DFT results

Formula  Symmetry  Functional  Result
Mg2ZrPd9  P4/mmm  r2SCAN meta-GGA  nearest neighbours (Mg–Pd) 2.76 Å; nearest neighbours (Pd–Pd) 2.78 Å; nearest neighbours (Zr–Pd) 2.80 Å
Tl3CuCd2F9  C2/m  r2SCAN meta-GGA  nearest neighbours (Cu–F) 1.93 Å; nearest neighbours (Cd–F) 2.18 Å; nearest neighbours (Tl–F) 2.74 Å
La3Mg2Co2  C2/m  r2SCAN meta-GGA  nearest neighbours (Co–Co) 2.23 Å; nearest neighbours (La–Co) 2.86 Å; nearest neighbours (Mg–Co) 2.91 Å
IrAsSe  Pbca  r2SCAN meta-GGA  nearest neighbours (Ir–As) 2.43 Å; nearest neighbours (As–Se) 2.46 Å
CsScF4  Cmcm  r2SCAN meta-GGA  nearest neighbours (Sc–F) 1.97 Å; nearest neighbours (Cs–F) 2.96 Å
Sr5Cr3O12F  P63  r2SCAN+U  nearest neighbours (Cr–O) 1.69 Å; nearest neighbours (Sr–F) 2.44 Å; nearest neighbours (Sr–O) 2.51 Å
Au3Ge  Pmm2  r2SCAN meta-GGA  nearest neighbours (Au–Ge) 2.89 Å; nearest neighbours (Au–Au) 2.91 Å
Pu7PBr12  R-3  r2SCAN+U  nearest neighbours (Pu–P) 2.85 Å; nearest neighbours (Pu–Br) 2.98 Å
C6H8O2  C2/m  r2SCAN+rVV10  nearest neighbours (C–H) 1.08 Å; nearest neighbours (C–O) 1.41 Å
BaCa2Mg  P4/mmm  r2SCAN meta-GGA  nearest neighbours (Ca–Mg) 3.46 Å; nearest neighbours (Ba–Ba) 4.00 Å
Mo2Rh9Ir  P-1  r2SCAN meta-GGA  nearest neighbours (Mo–Rh) 2.63 Å; nearest neighbours (Rh–Rh) 2.66 Å; nearest neighbours (Rh–Ir) 2.67 Å
CsCrP2O2Se4S  C2  r2SCAN+rVV10  nearest neighbours (P–O) 1.57 Å; nearest neighbours (Cr–O) 2.02 Å; nearest neighbours (P–Se) 2.22 Å; nearest neighbours (P–S) 2.26 Å; nearest neighbours (Se–Se) 2.28 Å; nearest neighbours (Cs–O) 3.31 Å
V2CrPd9  P4/mmm  r2SCAN meta-GGA  nearest neighbours (V–Pd) 2.69 Å; nearest neighbours (Pd–Pd) 2.73 Å; nearest neighbours (Cr–Pd) 2.74 Å
Y4Ag3Au2  P-3m1  r2SCAN meta-GGA  nearest neighbours (Ag–Ag) 2.85 Å; nearest neighbours (Y–Au) 2.94 Å; nearest neighbours (Y–Ag) 3.07 Å
Hf2TiPtN  P4/mmm  r2SCAN meta-GGA  nearest neighbours (Ti–N) 2.05 Å; nearest neighbours (Hf–N) 2.18 Å; nearest neighbours (Hf–Pt) 2.99 Å
YFeSbO6  P312  r2SCAN+U  nearest neighbours (Fe–O) 1.95 Å; nearest neighbours (Sb–O) 1.98 Å; nearest neighbours (Y–O) 2.30 Å
Bi6SnTe10  R-3m  r2SCAN+rVV10  nearest neighbours (Bi–Te) 3.06 Å; nearest neighbours (Sn–Te) 3.15 Å
Ta2Ir2GaSb  I-42d  r2SCAN meta-GGA  nearest neighbours (Ta–Ir) 2.59 Å; nearest neighbours (Ir–Ga) 2.63 Å; nearest neighbours (Ir–Sb) 2.65 Å
C10H15N9Zn  P-1  r2SCAN+rVV10  nearest neighbours (C–H) 1.08 Å; nearest neighbours (N–N) 1.16 Å; nearest neighbours (C–N) 1.27 Å; nearest neighbours (Zn–N) 1.98 Å
Pd2Pt6Sn  P42/mnm  r2SCAN meta-GGA  nearest neighbours (Pd–Sn) 2.77 Å; nearest neighbours (Pt–Pt) 2.79 Å
Ba3Au2Sn7  Cmmm  r2SCAN meta-GGA  nearest neighbours (Au–Sn) 2.72 Å; nearest neighbours (Ba–Sn) 3.48 Å
C14H19NO3S  P-1  r2SCAN+rVV10  nearest neighbours (C–H) 1.08 Å; nearest neighbours (C–O) 1.36 Å; nearest neighbours (C–C) 1.38 Å; nearest neighbours (O–S) 1.44 Å; nearest neighbours (C–N) 1.48 Å
LaBrCl2  P21/m  r2SCAN+rVV10  nearest neighbours (La–Cl) 2.94 Å; nearest neighbours (La–Br) 3.10 Å
SrSn2Se4  I222  r2SCAN+rVV10  nearest neighbours (Sn–Se) 2.55 Å; nearest neighbours (Sr–Se) 3.15 Å
VCu3Au12  P4/mmm  r2SCAN meta-GGA  nearest neighbours (Cu–Au) 2.82 Å; nearest neighbours (Au–Au) 2.83 Å; nearest neighbours (V–Au) 2.86 Å
Ba2LaNbO6  Fm-3m  r2SCAN meta-GGA  nearest neighbours (Nb–O) 1.99 Å; nearest neighbours (La–O) 2.36 Å; nearest neighbours (Ba–O) 3.08 Å
Mn2Pd3Cu2  C2/m  r2SCAN meta-GGA  nearest neighbours (Cu–Cu) 2.55 Å; nearest neighbours (Mn–Cu) 2.63 Å; nearest neighbours (Pd–Cu) 2.63 Å; nearest neighbours (Mn–Pd) 2.65 Å
Ag3VO4  Pmn21  r2SCAN meta-GGA  nearest neighbours (V–O) 1.71 Å; nearest neighbours (Ag–O) 2.26 Å
La2CS  R-3m  r2SCAN meta-GGA  nearest neighbours (La–C) 2.74 Å; nearest neighbours (La–S) 3.02 Å
La12Rh2Ir5  C2/m  r2SCAN meta-GGA  nearest neighbours (La–Ir) 2.79 Å; nearest neighbours (La–Rh) 2.83 Å
Y2Rh5GaB2  P4/mbm  r2SCAN meta-GGA  nearest neighbours (Rh–B) 2.23 Å; nearest neighbours (Rh–Ga) 2.69 Å; nearest neighbours (Y–B) 2.70 Å
Nb4NiRh4  I4/mmm  r2SCAN meta-GGA  nearest neighbours (Nb–Ni) 2.67 Å; nearest neighbours (Nb–Rh) 2.67 Å